Relaxed structures from a DFT study of Sn on In's site at the In core of the 90° Shockley partial in InP (F-43m)

They can include metastable forms and reference structures, such as a clean host or a free molecule. Learned potentials proposed many of the starting structures, and made any amorphous part.

The defect in the dipole's cell (In287P288Sn, charge +3), relaxed in r2SCAN:
576
Lattice="20.4103 -20.5032 0.021 22.9027 20.5032 -0.0398 0 0 16.707" pbc="T T T"
In 23.604 -16.655 0.019
P 11.416 -10.681 0.023
P 28.302 -7.254 -0.002
In 8.944 -6.393 0.018
In 30.704 -6.425 0.018
P 30.784 -3.862 0.004
P 37.698 -3.926 -0.003
P 8.842 -3.83 0.02
In 3.958 -2.986 0.012
In 1.113 0.426 0.009
P 36.882 2.931 -0.008
In 17.416 3.906 -0.009
P 17.436 6.439 -0.001
P 24.6 6.422 -0.012
P 31.881 6.354 0.037
In 34.307 7.237 -0.007
In 19.837 7.287 -0.01
In 27.024 7.264 -0.004
P 12.65 9.805 -0.016
P 19.84 9.832 -0.001
P 27.052 9.824 -0.008
In 15.045 10.641 0.028
In 22.238 10.695 -0.013
In 29.471 10.673 0.007
P 22.183 13.25 -0.017
P 29.436 13.238 -0.013
In 17.396 14.032 -0.007
In 24.587 14.101 -0.021
In 19.644 17.495 -0.032
P 3.545 -0.446 0.08
In 8.166 0.415 0.063
In 31.868 3.775 0.109
P 15.009 13.183 0.084
Sn 14.493 0.602 0.169
In 33.189 -3.085 0.285
P 33.938 -0.615 0.899
In 11.901 0.611 1.558
P 36.01 -0.629 1.741
P 12.744 -3.738 1.933
In 12.667 -6.332 2.033
In 15.258 -2.954 2.032
P 30.047 -0.497 1.999
P 15.906 -0.427 2.029
P 22.963 -0.434 2.033
In 25.405 0.449 1.977
In 40.862 0.446 2.045
P 11.433 3.073 2.014
In 6.74 3.9 2.043
In 9.047 7.304 2.03
P 17.629 -17.51 2.092
In 20.036 -16.649 2.101
P 19.912 -14.095 2.095
P 27.078 -14.061 2.074
In 15.03 -13.28 2.099
In 22.315 -13.241 2.096
P 15.037 -10.697 2.095
P 22.284 -10.684 2.087
P 29.445 -10.666 2.076
In 31.854 -9.884 2.084
In 10.213 -9.784 2.115
In 17.463 -9.84 2.091
In 24.681 -9.818 2.088
P 31.846 -7.353 2.089
P 17.522 -7.268 2.087
P 24.719 -7.264 2.081
P 10.228 -7.191 2.102
In 19.95 -6.421 2.082
In 27.118 -6.415 2.081
P 20.105 -3.856 2.078
P 27.225 -3.858 2.069
P 5.221 -3.825 2.11
In 36.518 -3.141 2.1
In 22.533 -2.975 2.067
In 29.624 -3.038 2.088
In 7.636 -2.934 2.145
In 4.779 0.431 2.148
In 18.306 0.453 2.055
P 4.388 2.974 2.079
P 18.526 2.995 2.079
P 25.71 2.995 2.056
In 35.547 3.712 2.078
In 28.169 3.825 2.068
In 20.929 3.87 2.073
In 13.797 3.967 2.052
P 35.508 6.31 2.069
P 21.01 6.419 2.078
P 28.242 6.391 2.078
P 13.847 6.484 2.071
In 30.678 7.231 2.13
In 16.254 7.283 2.087
In 23.415 7.288 2.078
P 16.249 9.818 2.11
P 23.438 9.843 2.078
P 30.704 9.814 2.095
In 18.642 10.673 2.088
In 25.85 10.697 2.079
P 18.589 13.22 2.09
P 25.811 13.257 2.071
In 20.976 14.09 2.074
In 28.225 14.116 2.078
P 20.843 16.644 2.058
In 23.23 17.511 2.053
P 22.863 20.059 2.061
In 34.227 -6.532 2.219
P 33.033 2.881 2.248
P 7.243 -0.391 2.277
P 34.168 -3.998 2.407
In 32.352 0.413 2.645
P 12.361 -0.442 3.865
In 28.831 0.428 4.034
In 37.091 0.425 3.991
In 11.623 -2.925 4.087
P 26.441 -0.437 4.124
P 39.574 -0.438 4.06
In 14.734 0.448 4.114
In 21.826 0.442 4.143
P 14.948 2.995 4.109
P 36.853 2.967 4.149
P 7.879 3.095 4.149
In 39.292 3.833 4.133
In 24.514 3.863 4.149
In 10.242 3.976 4.115
P 10.254 6.502 4.114
P 24.446 16.65 4.145
In 19.643 17.527 4.134
P 21.234 -17.521 4.188
In 23.627 -16.659 4.193
P 16.277 -14.109 4.182
P 23.506 -14.107 4.185
In 18.695 -13.251 4.182
In 25.893 -13.244 4.178
P 11.42 -10.688 4.196
P 18.676 -10.689 4.177
P 25.853 -10.696 4.174
In 28.245 -9.86 4.168
In 13.833 -9.787 4.173
In 21.089 -9.836 4.175
P 21.14 -7.274 4.17
P 28.247 -7.323 4.17
P 13.86 -7.193 4.152
In 30.661 -6.588 4.184
In 16.31 -6.387 4.161
In 23.546 -6.405 4.167
In 9.026 -6.264 4.192
P 30.641 -4.067 4.161
P 37.708 -3.902 4.202
P 16.433 -3.807 4.153
P 23.686 -3.847 4.159
P 9.064 -3.649 4.197
In 3.944 -2.993 4.19
In 18.913 -2.992 4.159
In 26.093 -2.983 4.155
P 19.39 -0.457 4.159
P 3.577 -0.445 4.213
In 1.157 0.433 4.17
P 29.356 2.946 4.18
P 22.089 2.991 4.159
In 17.341 3.865 4.15
P 31.878 6.347 4.242
P 17.417 6.408 4.172
P 24.615 6.423 4.16
In 34.31 7.224 4.163
In 12.65 7.31 4.155
In 19.819 7.268 4.165
In 27.038 7.28 4.163
P 12.644 9.839 4.167
P 19.833 9.816 4.172
P 27.079 9.849 4.163
In 15.054 10.628 4.205
In 22.231 10.686 4.167
In 29.501 10.722 4.174
P 22.18 13.24 4.162
P 29.507 13.307 4.159
In 17.399 14.049 4.185
In 24.582 14.095 4.158
In 31.853 3.768 4.331
P 15.03 13.16 4.26
In 8.335 0.581 4.407
In 32.927 -3.122 4.486
P 32.251 -0.634 5.124
In 10.863 0.654 5.612
P 30.171 -0.633 5.944
P 36.127 -0.503 6.135
P 17.524 -7.251 6.246
P 20.103 -3.852 6.245
In 29.584 -3.127 6.235
In 22.533 -2.978 6.248
P 15.775 -0.467 6.24
In 18.245 0.437 6.233
In 40.827 0.432 6.15
In 25.354 0.462 6.24
P 18.482 2.984 6.247
P 25.686 3.004 6.249
P 11.425 3.08 6.174
In 13.79 3.917 6.155
In 20.904 3.857 6.243
In 28.131 3.855 6.241
P 13.84 6.447 6.231
In 9.058 7.298 6.218
In 23.411 7.275 6.247
P 25.808 13.243 6.243
In 20.978 14.098 6.247
In 28.221 14.098 6.242
P 20.84 16.655 6.225
In 23.228 17.522 6.23
P 22.864 20.072 6.203
P 17.607 -17.52 6.264
In 20.022 -16.662 6.272
P 19.902 -14.104 6.273
P 27.086 -14.062 6.278
In 22.307 -13.251 6.272
In 15.072 -13.232 6.27
P 15.053 -10.662 6.257
P 22.277 -10.692 6.267
P 29.451 -10.668 6.258
In 31.855 -9.87 6.285
In 10.215 -9.786 6.282
In 17.477 -9.82 6.261
In 24.673 -9.829 6.259
P 24.706 -7.276 6.258
P 31.847 -7.334 6.295
P 10.228 -7.192 6.279
In 19.953 -6.414 6.255
In 27.108 -6.446 6.261
In 12.662 -6.33 6.262
P 27.189 -3.894 6.255
P 5.213 -3.848 6.267
P 12.728 -3.728 6.272
In 7.622 -2.951 6.268
In 15.238 -3.012 6.277
In 36.51 -3.049 6.273
P 22.936 -0.436 6.252
In 4.672 0.432 6.333
P 4.394 2.982 6.267
In 35.641 3.838 6.278
In 6.754 3.898 6.262
P 21 6.409 6.252
P 28.231 6.414 6.26
P 35.557 6.399 6.254
In 16.239 7.273 6.255
In 30.664 7.259 6.306
P 16.246 9.81 6.292
P 23.435 9.831 6.253
P 30.699 9.835 6.27
In 18.642 10.66 6.26
In 25.849 10.683 6.251
P 18.598 13.205 6.263
In 34.239 -6.524 6.364
P 7.067 -0.446 6.378
P 33.22 2.937 6.429
P 34.192 -3.983 6.482
In 33.847 0.461 6.819
P 10.855 -0.363 8.109
In 29.129 0.435 8.185
In 37.366 0.401 8.168
In 25.889 -13.197 8.349
P 25.874 -10.651 8.348
In 28.274 -9.81 8.344
P 21.136 -7.264 8.349
P 28.304 -7.26 8.349
P 13.889 -7.241 8.329
In 16.33 -6.422 8.347
In 23.547 -6.402 8.347
P 16.477 -3.853 8.342
P 23.692 -3.839 8.34
In 18.932 -3.002 8.339
In 26.102 -2.96 8.336
In 11.299 -2.917 8.294
P 19.341 -0.458 8.338
P 39.754 -0.455 8.282
P 26.634 -0.432 8.253
In 21.765 0.443 8.328
In 15.07 0.68 8.328
P 36.882 2.932 8.345
P 7.939 2.986 8.334
P 22.066 2.989 8.335
P 29.389 2.975 8.306
P 14.914 3.151 8.322
In 39.295 3.848 8.326
In 10.261 3.945 8.256
In 17.371 3.911 8.334
In 24.493 3.871 8.334
P 17.421 6.441 8.348
P 24.598 6.423 8.342
P 10.254 6.472 8.306
In 34.306 7.238 8.346
In 12.654 7.269 8.323
In 19.83 7.282 8.342
P 12.653 9.8 8.338
P 27.056 9.83 8.346
In 22.237 10.693 8.34
P 22.185 13.249 8.336
P 29.451 13.254 8.34
In 17.396 14.031 8.346
In 24.59 14.102 8.332
P 24.463 16.659 8.316
In 19.643 17.494 8.321
P 21.228 -17.521 8.361
In 23.619 -16.654 8.369
P 16.281 -14.095 8.362
P 23.512 -14.098 8.36
In 18.698 -13.239 8.362
P 11.415 -10.678 8.376
P 18.672 -10.674 8.356
In 13.84 -9.819 8.352
In 21.088 -9.827 8.354
In 8.962 -6.369 8.369
In 30.705 -6.429 8.372
P 30.785 -3.865 8.357
P 37.697 -3.928 8.35
P 8.881 -3.797 8.372
In 3.969 -2.984 8.364
P 3.559 -0.443 8.433
In 1.123 0.429 8.361
In 8.309 0.432 8.404
P 31.881 6.354 8.391
In 27.023 7.268 8.35
P 19.837 9.828 8.352
In 15.046 10.64 8.381
In 29.476 10.684 8.361
P 15.009 13.182 8.438
In 31.868 3.775 8.463
In 33.188 -3.086 8.639
P 33.937 -0.617 9.253
P 36.01 -0.63 10.094
P 12.726 -3.763 10.311
In 25.386 0.447 10.337
In 11.52 0.65 10.299
P 17.63 -17.509 10.443
In 20.038 -16.648 10.45
P 19.913 -14.094 10.446
P 27.082 -14.055 10.425
In 22.317 -13.241 10.446
P 15.035 -10.694 10.447
P 22.286 -10.685 10.439
P 29.448 -10.665 10.43
In 31.859 -9.89 10.441
In 17.461 -9.833 10.449
In 24.683 -9.821 10.439
P 31.848 -7.358 10.443
P 24.721 -7.267 10.433
In 12.659 -6.355 10.393
In 19.945 -6.416 10.439
In 27.12 -6.419 10.432
P 27.227 -3.863 10.421
P 20.094 -3.85 10.439
In 15.227 -3.003 10.396
In 22.526 -2.976 10.424
In 29.625 -3.04 10.441
P 15.751 -0.453 10.447
P 30.05 -0.5 10.352
P 22.935 -0.433 10.402
In 18.22 0.437 10.428
In 40.858 0.447 10.394
P 4.402 2.976 10.43
P 18.477 2.983 10.422
P 25.704 2.992 10.408
P 11.371 3.141 10.412
In 35.547 3.712 10.431
In 28.165 3.822 10.42
In 6.751 3.909 10.4
In 20.896 3.86 10.42
P 35.508 6.311 10.421
P 20.996 6.411 10.431
P 28.239 6.388 10.431
P 13.831 6.463 10.432
In 9.05 7.305 10.389
In 16.24 7.271 10.445
In 23.406 7.283 10.431
P 23.435 9.84 10.431
P 30.7 9.812 10.449
In 18.637 10.666 10.442
In 25.848 10.697 10.432
P 18.587 13.214 10.443
P 25.816 13.259 10.424
In 20.974 14.087 10.426
In 28.23 14.122 10.43
P 20.843 16.641 10.409
In 23.229 17.509 10.402
P 22.857 20.056 10.403
In 15.03 -13.277 10.452
In 10.209 -9.789 10.469
P 17.514 -7.258 10.452
P 10.22 -7.196 10.459
P 5.233 -3.816 10.463
In 36.518 -3.141 10.453
In 7.649 -2.922 10.492
In 4.816 0.436 10.486
In 13.777 3.941 10.469
In 30.675 7.229 10.483
P 16.243 9.808 10.464
In 34.228 -6.534 10.573
P 7.303 -0.37 10.599
P 33.035 2.881 10.601
P 34.168 -3.999 10.761
In 32.354 0.413 10.999
In 37.092 0.425 12.344
P 12.339 -0.497 12.38
P 39.574 -0.439 12.411
In 28.831 0.426 12.384
P 21.233 -17.521 12.536
In 23.626 -16.659 12.541
P 16.277 -14.109 12.533
P 23.506 -14.107 12.534
In 18.696 -13.252 12.533
In 25.893 -13.244 12.531
P 11.419 -10.691 12.548
P 18.677 -10.689 12.529
P 25.853 -10.696 12.526
In 28.244 -9.86 12.521
In 13.833 -9.792 12.529
In 21.09 -9.837 12.527
P 21.141 -7.276 12.521
P 28.248 -7.323 12.523
P 13.859 -7.2 12.512
In 30.661 -6.589 12.536
In 16.303 -6.374 12.531
In 23.547 -6.409 12.519
P 30.642 -4.068 12.514
P 23.687 -3.852 12.509
P 16.412 -3.786 12.535
In 3.941 -2.991 12.54
In 11.589 -2.993 12.472
In 18.895 -2.986 12.519
In 26.094 -2.987 12.506
P 3.57 -0.444 12.528
P 19.297 -0.439 12.547
P 26.443 -0.442 12.471
In 1.152 0.433 12.505
In 21.762 0.44 12.5
P 29.356 2.945 12.53
P 14.939 3.003 12.511
P 22.072 2.986 12.502
P 36.854 2.967 12.501
P 7.86 3.11 12.52
In 39.293 3.833 12.484
In 17.342 3.866 12.517
In 24.502 3.857 12.496
In 10.211 4.011 12.547
P 17.41 6.408 12.53
P 24.608 6.417 12.511
P 10.246 6.527 12.49
In 34.309 7.222 12.516
In 12.653 7.301 12.528
In 19.814 7.266 12.52
In 27.032 7.275 12.515
P 12.646 9.831 12.526
P 19.83 9.813 12.526
P 27.074 9.843 12.516
In 22.228 10.683 12.52
In 29.496 10.716 12.528
P 22.178 13.238 12.514
P 29.498 13.3 12.514
In 17.398 14.047 12.538
In 24.58 14.094 12.509
P 24.444 16.649 12.495
In 19.643 17.526 12.485
In 9.015 -6.278 12.553
P 37.708 -3.903 12.554
P 9.037 -3.662 12.562
In 14.691 0.475 12.582
P 31.878 6.345 12.594
In 15.054 10.624 12.562
P 15.03 13.157 12.614
In 31.853 3.766 12.683
In 32.928 -3.123 12.839
In 8.34 0.6 12.766
P 32.253 -0.635 13.477
In 10.809 0.609 14.089
P 30.173 -0.633 14.295
P 36.129 -0.503 14.49
In 40.829 0.431 14.501
P 22.867 20.073 14.548
P 17.605 -17.521 14.616
In 20.02 -16.664 14.622
P 19.902 -14.107 14.624
P 27.076 -14.058 14.637
In 22.307 -13.253 14.624
In 15.073 -13.235 14.623
P 15.054 -10.666 14.612
P 22.277 -10.695 14.618
P 29.446 -10.657 14.618
In 31.853 -9.867 14.638
In 10.213 -9.793 14.636
In 17.477 -9.822 14.613
In 24.674 -9.83 14.613
P 17.527 -7.254 14.6
P 24.708 -7.278 14.61
P 31.847 -7.332 14.648
P 10.224 -7.2 14.636
In 19.955 -6.415 14.605
In 27.108 -6.446 14.613
In 12.663 -6.346 14.626
P 5.195 -3.855 14.621
P 20.103 -3.853 14.592
P 27.19 -3.894 14.607
P 12.727 -3.748 14.644
In 29.585 -3.126 14.587
In 22.532 -2.981 14.597
In 36.511 -3.049 14.626
In 7.596 -2.943 14.632
P 22.932 -0.438 14.582
In 25.351 0.46 14.58
P 4.373 2.981 14.623
P 11.426 3.05 14.554
P 18.497 2.986 14.599
P 25.683 3.002 14.594
In 35.642 3.836 14.631
In 6.729 3.901 14.633
In 13.8 3.892 14.598
In 20.914 3.855 14.595
In 28.129 3.852 14.59
P 13.84 6.428 14.603
P 21 6.408 14.605
P 28.228 6.41 14.611
P 35.558 6.397 14.607
In 9.045 7.311 14.593
In 16.238 7.265 14.622
In 23.41 7.273 14.6
P 16.244 9.804 14.648
P 23.432 9.829 14.605
P 30.696 9.829 14.623
In 18.64 10.657 14.615
In 25.845 10.679 14.604
P 18.596 13.204 14.616
P 25.8 13.239 14.597
In 20.976 14.097 14.599
In 28.212 14.092 14.598
P 20.839 16.654 14.578
In 23.226 17.522 14.581
In 34.239 -6.523 14.717
In 15.22 -2.953 14.658
P 7.002 -0.443 14.69
In 4.624 0.427 14.665
In 18.152 0.453 14.658
In 30.662 7.255 14.658
P 34.193 -3.983 14.835
P 15.663 -0.382 14.779
P 33.22 2.936 14.782
In 33.849 0.461 15.172
P 10.568 -0.462 16.429
In 29.131 0.435 16.535
In 37.369 0.4 16.523
In 11.254 -2.95 16.632
P 39.76 -0.453 16.637
P 26.637 -0.431 16.594
In 10.264 3.926 16.637
P 21.216 -17.524 16.716
P 16.282 -14.098 16.717
P 23.506 -14.098 16.715
In 18.7 -13.244 16.714
In 25.883 -13.196 16.709
P 18.675 -10.68 16.706
P 25.871 -10.65 16.705
In 13.842 -9.824 16.708
In 21.09 -9.83 16.706
In 28.268 -9.802 16.702
P 21.139 -7.267 16.698
P 13.895 -7.247 16.687
In 16.333 -6.417 16.697
In 23.549 -6.402 16.699
P 16.484 -3.851 16.688
P 23.695 -3.839 16.688
In 18.937 -3.002 16.689
In 26.104 -2.958 16.687
P 19.381 -0.465 16.671
In 21.79 0.446 16.665
P 7.927 2.983 16.69
P 22.08 2.991 16.686
P 29.389 2.975 16.658
P 15.016 3.084 16.694
In 39.296 3.846 16.68
In 24.503 3.871 16.685
P 10.249 6.46 16.661
In 12.646 7.274 16.681
P 24.455 16.657 16.67
